Calculated properties

* CsHIF7 (space group P-1), K substituting for Cs, 1 in 4: r2SCAN energy of substitution 0.24 eV
* YCoGe2 (space group Cmcm), (001) surface, 4.1 Å film: SOGGA density of states N(E) averaged over approximately EF ± 0.2 eV 0.793 states/eV per atom
* rock-salt hafnium nitride (space group Fm-3m), As atom occupying a N lattice site (As_N), substitution level 1/27: r2SCAN (remark: doubtful) energy of substitution 5.23 eV
* tetragonal Au1 In3 Zr4 (space group P4/mmm), (110) face, t_film = 11.0 Å: r2SCAN nearest-neighbor distance averaged over all atoms 3.032 Å, separation of the film's two opposite outermost atomic planes 9.096 Å, closest atom–atom distance 2.874 Å
* monoclinic Ag1 Cl6 Cr1 Tl2 (space group C2/m): PBEsol+DMFT long-time d-shell moment in the paramagnet (maximum over sites) 3.105 μB, largest instantaneous d-shell moment m_inst 3.265 μB
* tetragonal Mo7 Ta1 (space group P4/mmm): PBEsol+DMFT long-time d-shell moment in the paramagnet (maximum over sites) 0.080 μB, largest instantaneous d-shell moment m_inst 1.754 μB
* tetragonal Nb2 Ni1 (space group I4/mcm), (100) face, t_film = 12.3 Å: r2SCAN vacuum work function 3.58 eV
* Ti2Sn3S4Se6 (space group Cm), sheet, 1 layer: HSE06+D3(BJ) calculated band-gap energy 1.07 eV